Simulation summary

Within PBEsol on HSE06 geometries, a vacancy of Si next to interstitial F in diamond cubic Si (Fd-3m) (charge -1, spin 1, about C3v symmetry, nucleus: Si with 4 Si at 2.36 to 2.37 Å, 2.36 Å from the atom with the most spin, mean of 6 alike) is found to have a net spin within the atom's Voronoi cell of 0.039 electrons.